Simulation summary

crystal; symmetry; theory; result
triclinic C28H34CuN4O6; P-1, triclinic; r2SCAN+rVV10; "electron DOS effective mass 13 m_e; conduction-band effective DOS at 300 K 1.1e+21 cm^-3; spacing of the two lowest conduction bands in the spin channel of the CBM 1.37 eV; absolute energy difference between the majority- and minority-spin conduction band edges 1.36 eV; hole DOS effective mass 11 m_e; VB effective density of states at 300 K 8.8e+20 cm^-3"
orthorhombic MgNiPdO4; Imma, orthorhombic; r2SCAN+U; "electron DOS effective mass 2.4 m_e; conduction-band effective DOS at 300 K 9.2e+19 cm^-3; spacing of the two lowest conduction bands in the spin channel of the CBM 0.00 eV; hole eff. mass 2.1 m_e; hole DOS effective mass 6.5 m_e; VB effective density of states at 300 K 4.1e+20 cm^-3"
orthorhombic Rb3K4O2I3; Immm, orthorhombic; r2SCAN+rVV10; "electron DOS effective mass 0.36 m_e; conduction-band effective DOS at 300 K 5.3e+18 cm^-3; energy separation to the next conduction band 0.57 eV; hole eff. mass 1.5 m_e; hole DOS effective mass 3.5 m_e; VB effective density of states at 300 K 1.6e+20 cm^-3"
triclinic C15H11Cl2NOS; P-1, triclinic; r2SCAN+rVV10; "electron DOS effective mass 4.8 m_e; conduction-band effective DOS at 300 K 2.7e+20 cm^-3; energy separation to the next conduction band 0.04 eV; hole eff. mass 9.0 m_e; hole DOS effective mass 10 m_e; VB effective density of states at 300 K 8e+20 cm^-3"
triclinic Cr2Ti3Sb(PO4)6; P1, triclinic; r2SCAN+U; "electron DOS effective mass 23 m_e; conduction-band effective DOS at 300 K 2.7e+21 cm^-3; spacing of the two lowest conduction bands in the spin channel of the CBM 0.02 eV; absolute energy difference between the majority- and minority-spin conduction band edges 0.02 eV; hole eff. mass 48 m_e; hole DOS effective mass 15 m_e"
monoclinic FeCO3; C2/c, monoclinic; r2SCAN+U; "electron DOS effective mass 6.0 m_e; conduction-band effective DOS at 300 K 3.7e+20 cm^-3; spacing of the two lowest conduction bands in the spin channel of the CBM 0.00 eV; hole eff. mass 20 m_e; hole DOS effective mass 14 m_e; VB effective density of states at 300 K 1.2e+21 cm^-3"
triclinic C10H16MoN6; P-1, triclinic; r2SCAN+rVV10; "electron DOS effective mass 3.0 m_e; conduction-band effective DOS at 300 K 1.3e+20 cm^-3; energy separation to the next conduction band 0.27 eV; hole eff. mass 15 m_e; hole DOS effective mass 9.6 m_e; VB effective density of states at 300 K 7.5e+20 cm^-3"
monoclinic C5H4NO3PSn; P2_1/c, monoclinic; r2SCAN+rVV10; "electron DOS effective mass 8.4 m_e; conduction-band effective DOS at 300 K 6.1e+20 cm^-3; energy separation to the next conduction band 0.00 eV; hole eff. mass 5.8 m_e; hole DOS effective mass 6.4 m_e; VB effective density of states at 300 K 4e+20 cm^-3"
double perovskite Ba2InNbO6; -; r²SCAN; "electron DOS effective mass 6.3 m_e; conduction-band effective DOS at 300 K 3.9e+20 cm^-3; energy separation to the next conduction band 0.15 eV; hole eff. mass 2.1 m_e; hole DOS effective mass 7.1 m_e; VB effective density of states at 300 K 4.8e+20 cm^-3"
rhombohedral K2RuW3O12; R-3m, rhombohedral; r²SCAN; "electron DOS effective mass 2.7 m_e; conduction-band effective DOS at 300 K 1.1e+20 cm^-3; spacing of the two lowest conduction bands in the spin channel of the CBM 0.00 eV; hole eff. mass 4.0 m_e; hole DOS effective mass 3.0 m_e; VB effective density of states at 300 K 1.3e+20 cm^-3"
orthorhombic LaPrNd2O4Se3; Amm2, orthorhombic; r²SCAN; "electron DOS effective mass 0.70 m_e; conduction-band effective DOS at 300 K 1.5e+19 cm^-3; energy separation to the next conduction band 1.40 eV; hole eff. mass 0.56 m_e; hole DOS effective mass 2.0 m_e; VB effective density of states at 300 K 6.9e+19 cm^-3"
monoclinic Na2Ag2CdCl6; C2/m, monoclinic; r²SCAN; "electron DOS effective mass 0.40 m_e; conduction-band effective DOS at 300 K 6.4e+18 cm^-3; energy separation to the next conduction band 2.18 eV; hole eff. mass 3.1 m_e; hole DOS effective mass 5.7 m_e; VB effective density of states at 300 K 3.4e+20 cm^-3"